DFT results

With HSE06 hybrid DFT, we obtain for the (110) surface of HfZr2Ti2N5 [I4mm] (4.4 Å film) a vacuum work function of 2.42 eV.
Calculations on the (001) surface of Mg4PdBi [C2/c] (10.5 Å film) with TM yield a vacuum work function of 3.70 eV.
Calculations on a (001)-oriented surface of Ni$_{8}$P$_{2}$Sc [C2/m, No. 12] (slab thickness = 13.4 Å) with r2SCAN meta-GGA yield a vacuum work function of 4.61 eV.
Calculations on a sheet of VPt2S4Te2 [C2/m] (2 layers) with HSE06+D3(BJ) (remark: doubtful: the cells may differ in a second way, such as a distortion that only some of them made, so their differences needn't come from the stated change) yield a vacuum work function of 5.08 eV.
With HSE06 hybrid DFT, we obtain for the (001) surface of Pd8AuIn2 [C2/m] (12.1 Å film) a vacuum work function of 4.40 eV.
With BEEF-vdW, we obtain for a nanosheet of ReMo$_3$WS$_{10}$ [Cm, #8] (2-layer stack) a vacuum work function of 4.46 eV.
Calculations on As at the Se position (site 4 of 6) in a sheet of PdSe$_{6}$WZr (1 out of 18) with DFT (PBEsol) (remark: doubtful) yield a vacuum work function of 5.25 eV.
Calculations on the (110) surface of Sc3AuAl2 [P4/mmm] (12.0 Å film) with r2SCAN+SOC yield a vacuum work function of 3.93 eV.